Computed values

Calculations on the strontium copper tantalum oxide Sr2CuTaO6 [Fm-3m, cubic] with PBE yield a theoretical band gap of 0.62 eV.